Computed values

Within PBEsol, monoclinic AlNbO4 (aluminum niobium oxide) (P21/c) is found to have an incompressibility of 253 GPa.

Within PET-OMat-S (machine-learned potential), hexagonal intermetallic NiAg (P-6m2) is found to have an incompressibility of 129 GPa.

Ge3SSe2 (I4/mmm) was studied in PBE, where its incompressibility equals 59 GPa.

Within MACE-MPA-0 (machine-learned potential), monoclinic Na3Cu5O4 (sodium copper oxide) (Cm) is found to have an incompressibility of 59 GPa.